r2SCAN+D4 predicts that Tl<sub>3</sub>Al<sub>2</sub>GaSe<sub>5</sub>Te (space group Cm, No. 8) has a formation energy of -0.5 eV/atom.

DFT (LDA) predicts that the ZrSiC<sub>2</sub> (11-20) surface (space group P3m1, No. 156) (8.3 Å thick film) has a work function of 4.2 eV.

DFT (LDA) gives a (100) slab of gallium antimonide (GaSb) (~11 Å thick, outermost Sb replaced by Bi) a theoretical band gap of 0.0 eV.

PBEsol+D3(BJ) predicts that an atomically thin sheet of cadmium(II) chloride (CdCl<sub>2</sub>) (space group R-3m, No. 166) (2-layer stack) has an electron affinity of 4.1 eV.